Formula & Symmetry & System & Method & Remark & Result \\
\hline
tetragonal Co$_{5}$W$_{4}$Nb & P4/mmm & - & PBEsol & - & lowest optical phonon frequency at Γ (imaginary shown as negative) 49.10 cm⁻¹ \\
tetragonal Ga$_{5}$Ni$_{2}$RuTi$_{2}$ & P4/mmm & - & PBEsol & - & lowest optical phonon frequency at Γ (imaginary shown as negative) 70.00 cm⁻¹ \\
rhombohedral PbVO$_{2}$ & R-3m & - & MACE-MPA-0 (machine-learned potential) & - & lowest optical phonon frequency at Γ (imaginary shown as negative) -29.66 cm⁻¹ \\
tetragonal AlRb$_{3}$F$_{6}$ & I4/m & - & PBEsol & - & lowest optical phonon frequency at Γ (imaginary shown as negative) 19.26 cm⁻¹; average ε$_{∞}$ 2.098; long-wavelength index of refraction (isotropic average) 1.448; birefringence (n$_{e}$ − n$_{o}$) 0.009 \\
Zr3HfAl2C2 & P-3m1 & - & SevenNet-l3i5 (machine-learned potential) & - & lowest optical phonon frequency at Γ (imaginary shown as negative) 33.26 cm⁻¹ \\
tetragonal Cu$_{3}$Pd$_{2}$Ni$_{2}$Ti & P4mm & - & PET-OMat-S (machine-learned potential) & - & lowest optical phonon frequency at Γ (imaginary shown as negative) 119.4 cm⁻¹ \\
InAlAs2 & P3m1 & - & HSE06 & - & lowest optical phonon frequency at Γ (imaginary shown as negative) 59.19 cm⁻¹ \\
AgInZnGeTe4 & I-4 & - & PET-OMAD-S (machine-learned potential) & - & lowest optical phonon frequency at Γ (imaginary shown as negative) 22.89 cm⁻¹ \\
trigonal WNb$_{6}$TaC$_{4}$ & P3m1 & - & PET-OMAD-S (machine-learned potential) & - & lowest optical phonon frequency at Γ (imaginary shown as negative) 29.89 cm⁻¹ \\
Hf3ZrO8 & I-42m & - & r2SCAN & - & lowest optical phonon frequency at Γ (imaginary shown as negative) 54.79 cm⁻¹; average ε$_{∞}$ 4.816; long-wavelength index of refraction (isotropic average) 2.195; birefringence (n$_{e}$ − n$_{o}$) -0.115 \\
monoclinic Mo$_{3}$Hf$_{4}$ & C2/m & - & PET-OMat-S (machine-learned potential) & - & lowest optical phonon frequency at Γ (imaginary shown as negative) 84.12 cm⁻¹ \\
rhombohedral RuLiO$_{3}$ & R-3 & - & SevenNet-l3i5 (machine-learned potential) & - & lowest optical phonon frequency at Γ (imaginary shown as negative) 98.08 cm⁻¹ \\
Y3NiIn5 & P-62m & - & MACE-MPA-0 (machine-learned potential) & - & lowest optical phonon frequency at Γ (imaginary shown as negative) 69.15 cm⁻¹ \\
tetragonal CaAs$_{2}$O$_{4}$ & I4/mmm & - & SevenNet-0 (machine-learned potential) & - & lowest optical phonon frequency at Γ (imaginary shown as negative) -412.0 cm⁻¹ \\
tetragonal Co$_{8}$W$_{3}$Ti & P-4m2 & - & PBEsol & - & lowest optical phonon frequency at Γ (imaginary shown as negative) -69.40 cm⁻¹ \\
orthorhombic Pd$_{3}$CoMn$_{2}$ & Cmmm & - & SevenNet-l3i5 (machine-learned potential) & - & lowest optical phonon frequency at Γ (imaginary shown as negative) 62.39 cm⁻¹ \\
rhombohedral AlGa$_{2}$B$_{2}$P$_{5}$ & R3m & - & PET-OMAD-S (machine-learned potential) & - & lowest optical phonon frequency at Γ (imaginary shown as negative) 59.49 cm⁻¹ \\
Ca2AuZn2 & Immm & - & PET-OMat-S (machine-learned potential) & - & lowest optical phonon frequency at Γ (imaginary shown as negative) 40.46 cm⁻¹ \\
monoclinic SbCl$_{5}$ (antimony(V) chloride) & P2$_{1}$/c & at p = 4 GPa & PET-MAD-S 1.6+D3(BJ) (machine-learned potential) & - & lowest optical phonon frequency at Γ (imaginary shown as negative) 43.91 cm⁻¹ \\
hexagonal Al$_{3}$PtCoPdHf$_{3}$ & P-6 & - & PET-OMat-S (machine-learned potential) & - & lowest optical phonon frequency at Γ (imaginary shown as negative) 91.83 cm⁻¹ \\
monoclinic Zn$_{2}$Si$_{2}$As$_{3}$Sb & C2 & - & PBEsol & - & lowest optical phonon frequency at Γ (imaginary shown as negative) 65.42 cm⁻¹ \\
Sc4Sb2PS & P4/mmm & - & PET-OMAD-S (machine-learned potential) & - & lowest optical phonon frequency at Γ (imaginary shown as negative) 65.51 cm⁻¹ \\
ZrIrAs & P4/nmm & - & PET-OMat-S (machine-learned potential) & - & lowest optical phonon frequency at Γ (imaginary shown as negative) 78.67 cm⁻¹ \\
tetragonal Al$_{2}$Ir$_{2}$Fe$_{2}$NiTi & P-4m2 & - & SevenNet-l3i5 (machine-learned potential) & not the ground state & lowest optical phonon frequency at Γ (imaginary shown as negative) 84.60 cm⁻¹ \\